Calculated properties

Calculations on Ti3Te4 in R-3 (biaxially strained by -2% in the (0001) plane) with r2SCAN meta-GGA yield a lattice strain Δd/d0 of the (0001) planes of 2.349 %.
Calculations on BiTe2 in C2/m with r2SCAN meta-GGA yield a mass per unit volume of 6.993 g/cc, a mean nearest-neighbor separation of 2.861 Å, a lattice parameter a of 16.21 Å, a b lattice parameter of 4.504 Å, a c-axis lattice parameter of 6.269 Å and a conventional-cell β of 105.6 degrees.
With r2SCAN+D3(BJ), we obtain for C12H4F4Cl2O2 in P-1 (at 2 GPa) a calculated band gap of 1.08 eV.
With HSE06 hybrid DFT, we obtain for ordered GaSe0.5S0.5 in P2/m (under uniaxial strain of +1% in the [010] direction) a calculated band gap of 2.12 eV.
Calculations on TiWCSi in R3m with revTPSS (remark: doubtful: it includes the strain energy of another functional's geometry) yield an enthalpy of formation of -0.42 eV per atom.
With HSE06 hybrid DFT, we obtain for NiPtTi2Ge2 in R3m an electron band mass of 1.56 m₀.
Calculations on Nb2Hf2B3 in C2/m with RPA@r2SCAN yield an enthalpy of formation of -0.44 eV per atom.
With GGA-PBEsol, we obtain for Co2Lu2LaB2O3 in I4/mmm a V/N of 12.1 Å^3/atom.
With r2SCAN meta-GGA, we obtain for Ga2Hf3 in P4/mbm (biaxially strained by +2% in the (001) plane) a V/N of 19.2 Å^3/atom.
Calculations on Ni3CoRu6 in P4mm (biaxially strained by -1.2% in the (001) plane) with GGA-PBEsol (remark: doubtful) yield a magnetic moment per atom of 0.09 μ_B/atom.
With r2SCAN meta-GGA, we obtain for Al5MoRh4 in P4/mmm an electronic DOS in a window of about ±0.2 eV centered on the Fermi energy of 0.392 states/eV per atom, a spin polarization near the Fermi level of 22.13 %, a modulus of rigidity (Hill average) of 101.1 GPa, a Young's modulus (Voigt–Reuss–Hill average) of 260.7 GPa, an elastic constant C11 of 319.5 GPa and an elastic constant C12 of 146.4 GPa.
With MACE-MPA-0 (machine-learned potential), we obtain for Ca2RuAu3O6 in C2/m a V/N of 15.2 Å^3/atom.
Calculations on Ga2MgSe2S2 in C2 (fixed MgAl2Se2S2 cell) with GGA-PBEsol (remark: doubtful) yield a directional harmonic mean hole mass ⟨1/mh*⟩⁻¹ of 0.476 m₀.
With r2SCAN meta-GGA, we obtain for Ca2Ir4CdSi3 in P-4m2 a bulk elastic modulus of 155 GPa.
Calculations on PtNb2Ta3 in Cmmm with PBEsol+DMFT yield a highest long-lived on-site d-electron moment in the paramagnetic (PM) phase of 0.095 Bohr magnetons, a maximum equal-time d-shell moment of 1.709 Bohr magnetons and an effective mass enhancement of 1.041.
With GW (G0W0@HSE06), we obtain for GaBP2 in P-4m2 (fixed GaBAs2 cell) a calculated minimum direct energy gap of 2.052 eV.